Computed values

| Crystal | System | Theory | Remark | Result |
|---|---|---|---|---|
| Pd in the Mo Σ17 (530)[001] symmetric tilt GB (bcc) | solute swapped for a Mo atom 2.6 Å from the plane of the boundary, one per 0.87 nm² of boundary area | DFT-r2SCAN | this method missed its lab check | segregation energy from substitutional solution in bulk molybdenum (negative when the solute is bound) -0.36 eV |
| Al at the coincidence interface of Mo(110) with two sheets of graphene | 1 solute per 1.12 nm², 16:22 surface-cell coincidence, twist 6.2°, graphene strain -0.1% and -2.6% | r2SCAN+rVV10 | not checked against measurements; an idealized interface, with no sites tried inside the graphene | solute segregation energy to the lowest-energy site from a substitutional site in bulk Mo (negative if bound) -0.69 eV |
| Co at the coincidence-site interface joining Mo(110) to TiN(001) | 1 solute per 0.84 nm², 12:10 surface unit cell match, twist angle 26.2°, TiN strain -1.9% and -4.1% | DFT-PBEsol | not checked against measurements; an idealized interface, with no sites tried inside the TiN | solute segregation energy to the lowest-energy site from a substitutional site in bulk Mo (negative if bound) -1.82 eV |